Task: estimate the HSE06 on r2SCAN geometries result for an O atom (bonded to 2 In and 1 Ga; 3.90 Å from the defect) at interstitial H (charge -1; as a hydroxyl; nearest metals Zn at 2.4 Å, Ga at 2.4 Å, Zn at 2.5 Å, In at 2.7 Å and In at 2.8 Å) in InGaZnO4 in the amorphous state (remark: such values missed their lab check; a learned potential made the glass; metals trap two of the electrons, and in HSE06 such forms are almost never as stable as charge +1).
Answer: C_Q(¹⁷O) 4.06 MHz

Task: estimate the r2SCAN with semicore states result for an O atom (bonded to 2 In and 1 Ga at 1.83 to 2.18 Å) in amorphous 3:1:1 indium-gallium-zinc oxide (defect-free, quenched sample 2) (remark: such values missed their lab check; a learned potential made the glass).
Answer: C_Q(¹⁷O) 3.76 MHz

Task: estimate the LAK on r2SCAN geometries result for an O atom (bonded to 1 In and 2 Ga; 3.53 Å from the defect) at an O vacancy holding two H (charge 0; as two H on metals; the missing O was bonded to 1 Ga and 3 Zn; nearest metals Ga at 1.8 Å, Zn at 2.0 Å, Zn at 2.2 Å, Zn at 2.2 Å and Ga at 3.0 Å) in amorphous 1:3:2 indium-gallium-zinc oxide (remark: such values missed their lab check; a learned potential made the glass).
Answer: C_Q(¹⁷O) 5.09 MHz

Task: estimate the HSE06 on r2SCAN geometries result for an O atom (bonded to 2 In and 1 Ga; 2.55 Å from the defect) at interstitial H (charge -1; as H on metal; nearest metals Ga at 1.5 Å, Ga at 2.1 Å, In at 2.8 Å, Ga at 2.8 Å and In at 2.9 Å) in amorphous oxide of In and Ga in the atomic ratio 1:2 (remark: such values missed their lab check; a learned potential made the glass; usually not the lowest form at this charge).
Answer: C_Q(¹⁷O) 5.72 MHz

Task: estimate the r2SCAN with semicore states result for an O atom (bonded to 1 In, 2 Ga and 1 Zn at 1.90 to 2.29 Å) in amorphous 3:2:1 indium-gallium-zinc oxide (defect-free, quenched sample 1) (remark: such values missed their lab check; a learned potential made the glass).
Answer: C_Q(¹⁷O) 2.99 MHz

Task: estimate the LAK on r2SCAN geometries result for an O atom (bonded to 2 In and 1 Ga at 1.85 to 2.09 Å) in amorphous 2:1:1 indium-gallium-zinc oxide (defect-free, quenched sample 6) (remark: such values missed their lab check; a learned potential made the glass).
Answer: C_Q(¹⁷O) 4.24 MHz

Q: What does DFT (r2SCAN) give for an O atom (bonded to 1 In, 1 Ga and 1 Zn at 1.84 to 2.17 Å) (the higher in coupling of 2 such) in amorphous 1:1:2 indium-gallium-zinc oxide (defect-free, quenched sample 1) (remark: such values missed their lab check; a learned potential made the glass)?
A: The C_Q(¹⁷O) is 5.91 MHz and the EFG asymmetry parameter η is 0.73.

Q: What does HSE06 on r2SCAN geometries give for an O atom (bonded to 2 Ga and 2 Zn; to 2 Ga and 1 Zn without the defect; 2.44 Å from the defect) at an O vacancy holding two H (charge 0; as two H on metals; the missing O was bonded to 2 Ga and 1 Zn; nearest metals Ga at 1.8 Å, Zn at 1.9 Å, Ga at 2.2 Å, Zn at 3.2 Å and Ga at 3.2 Å) in amorphous oxide of Ga and Zn in the atomic ratio 1:1 (remark: such values missed their lab check; a learned potential made the glass)?
A: The C_Q(¹⁷O) is 2.18 MHz.